Simulation summary

* MoAsBr (R3m, no. 160), at a pressure of 1 GPa: PBE+D3(BJ) (remark: without LO-TO splitting) ω_max(Γ) 310 cm⁻¹
* PbSiSb2 (R3m, no. 160): DFT-LDA (remark: without LO-TO splitting) ω_max(Γ) 380 cm⁻¹